Simulation summary

Task: estimate the r²SCAN result for pyrochlore Sn2La2O7.
Answer: total magnetic moment per atom 0.0 μ_B/atom

Task: estimate the r²SCAN result for SnCu2TeS2 (Imm2).
Answer: total magnetic moment per atom 0.0 μ_B/atom

Q: What does HSE06 give for PbNiB2O6 (R-3) (remark: the magnetic order is undecided)?
A: The total magnetic moment per atom is 0.0 μ_B/atom.

Q: What does HSEsol give for Al31LuSb16P16 (C2)?
A: The total magnetic moment per atom is 0.0 μ_B/atom.

Task: estimate the r²SCAN result for Nd2GeS (C2/c) (remark: 4f moments left out).
Answer: total magnetic moment per atom 0.0 μ_B/atom

Q: What does r²SCAN give for kotulskite (PdTe) (P63/mmc)?
A: The total magnetic moment per atom is 0.0 μ_B/atom.

Q: What does r²SCAN+rVV10 give for ScIn2S4 (C2/m)?
A: The total magnetic moment per atom is 0.0 μ_B/atom.

Task: estimate the r²SCAN+D4 result for TaXe15N16H16O48F32 (Cm) (remark: the magnetic order is undecided).
Answer: total magnetic moment per atom 0.0 μ_B/atom